* Ge3 S5 Se1 (R3): r2SCAN+rVV10 direction-averaged hole mass mh (harmonic mean) 0.479 m_0
* K1 Li1 S2 Sn1 (C2/m), at 1 GPa: r2SCAN lowest ω_opt(Γ) (< 0 if imaginary) 31.84 cm⁻¹
* C1 Cd1 Hf2 (R-3m): HSE06 bulk modulus B 124 GPa
* O2 Ti1 (Pna21), uniaxially strained by +2% along [010]: r2SCAN (remark: without LO-TO splitting) highest optical phonon frequency at Γ 1008 cm⁻¹; vs expt.: unstrained O2 Ti1 (rutile, P42/mnm): highest zone-centre phonon 826 cm⁻¹ (Raman-active B2g mode)
* As2 C2 Ta1 Ti3 (P3m1): r2SCAN intrinsic resistivity at 300 K 49 μΩ cm
* Ag1 Ba1 Mg1 (I4/mmm): PBEsol average volume per atom 30 Å³/atom
* Ni1 Pt1 (R-3m), constrained to the CuNi lattice: r2SCAN average nearest-neighbor distance 2.481 angstrom, mean Pt-site bond distance (CN = 12) 2.487 angstrom
* BaY2O4 (Cmcm): HSE12s calculated direct band gap 4.678 eV
* S2 V1 (P42/mnm): LDA average volume per atom 16 Å³/atom
* PbVO2H (P4/mmm): r2SCAN+rVV10 (remark: not the ground state) enthalpy of formation -1.4 eV atom⁻¹
* Cd1 Ga2 Se3 Te1 (P1): BEEF-vdW direction-averaged hole mass mh (harmonic mean) 0.293 m_0
* Ag1 In1 N2 Ti4 (P-6m2): HSE06 density of electronic states g(E) within roughly 0.2 eV on either side of the Fermi level 0.392 states/eV per atom